Simulation summary

Q: What does ωB97X-D3(BJ) give for gaseous Hf(MeCp)Me⁻ (doublet, anion of: methyl(methylcyclopentadienyl)hafnium)?
A: The Hirshfeld charge q(Hf) is 0.02 e, the Hirshfeld partial charge of the methylcyclopentadienyl (MeCp) ligand is -0.58 e, the sum of Hirshfeld atomic charges over the CH3 ligand is -0.44 e, the Hirshfeld spin population on the Hf atom is 0.77, the Hirshfeld spin population of the methylcyclopentadienyl group is 0.23 and the Hirshfeld spin on the Me ligand is 0.00.

Q: What does ωB97X-D3(BJ) give for gaseous HfH(NMe2)2 (name: bis(dimethylamido)hydridohafnium)?
A: The Hirshfeld charge q(Hf) is 0.49 e, the Hirshfeld charge of the monatomic H ligand on the Hf center is -0.22 e, the stockholder (Hirshfeld) charge on each dimethylamido ligand is -0.14 e, the Hirshfeld spin population on the Hf atom is 0.94, the spin population (Hirshfeld) of the terminal hydrogen attached to the central hafnium is 0.02 and the Hirshfeld spin population per dimethylamido ligand is 0.02.

Task: estimate the ωB97X-D3(BJ) result for gaseous Hf(EtCp)(NMe2)2⁺ (singlet, rearranged, cation of: bis(dimethylamido)(ethylcyclopentadienyl)hafnium).
Answer: Hirshfeld charge q(Hf) 0.68 e

Task: estimate the ωB97X-D3(BJ) result for gaseous HfI(NMe2)3 (name: tris(dimethylamido)iodohafnium).
Answer: Hirshfeld charge q(Hf) 0.60 e, Hirshfeld charge q(I) -0.25 e and stockholder (Hirshfeld) charge on each dimethylamido ligand -0.12 e

Task: estimate the ωB97X-D3(BJ) result for gaseous HfBr3⁺ (singlet, cation of: hafnium tribromide).
Answer: Hirshfeld charge q(Hf) 0.93 e and partial charge per Br atom (Hirshfeld) 0.02 e

Task: estimate the ωB97X-D3(BJ) result for gaseous Hf(OH)4⁺ (doublet, cation of: tetrahydroxohafnium).
Answer: Hirshfeld charge q(Hf) 1.13 e, least positive Hirshfeld partial charge on a hydroxide ligand -0.12 e, maximum Hirshfeld group charge q(OH) of an individual hydroxo ligand 0.06 e, Hirshfeld spin population on the Hf atom -0.02, lowest integrated spin density on one hydroxyl ligand (Hirshfeld partitioning) 0.00 and maximum Hirshfeld spin population on a single hydroxo ligand 0.51

Q: What does ωB97X-D3(BJ) give for gaseous Hf(NCO)⁺ (singlet, cation of: (isocyanato)hafnium)?
A: The Hirshfeld charge q(Hf) is 1.03 e and the Hirshfeld charge on the isocyanato ligand is -0.03 e.

Task: estimate the ωB97X-D3(BJ) result for gaseous HfF2⁺ (doublet, cation of: hafnium difluoride).
Answer: Hirshfeld charge q(Hf) 1.34 e, partial charge per F atom (Hirshfeld) -0.17 e, Hirshfeld spin population on the Hf atom 0.98 and Hirshfeld spin on each F 0.01

Task: estimate the ωB97X-D3(BJ) result for gaseous Hf(OMe)4(PH3)⁺ (doublet, rearranged, cation of: tetramethoxo(phosphine)hafnium).
Answer: Hirshfeld charge q(Hf) 0.83 e and Hirshfeld spin population on the Hf atom 0.04

Task: estimate the ωB97X-D3(BJ) result for gaseous Hf(NEt2)3⁻ (singlet, anion of: tris(diethylamido)hafnium) (remark: more diffuse functions might bind the anion more).
Answer: Hirshfeld charge q(Hf) 0.18 e and Hirshfeld charge on each diethylamido ligand -0.39 e

Q: What does ωB97X-D3(BJ) give for gaseous HfEt(NMe2) (name: (dimethylamido)(ethyl)hafnium)?
A: The Hirshfeld charge q(Hf) is 0.34 e, the Hirshfeld charge of the ethyl ligand is -0.20 e and the Hirshfeld charge of the dimethylamido group is -0.13 e.

Task: estimate the ωB97X-D3(BJ) result for gaseous Hf(OiPr)3⁺ (singlet, cation of: triisopropoxohafnium).
Answer: Hirshfeld charge q(Hf) 1.17 e and Hirshfeld charge on each isopropoxo ligand -0.05 e